First-principles data

Calculations on NaLa2PS2 (P-3m1) (compare: mixture) with LDA yield a calculated band gap in LDA of 0.95 eV.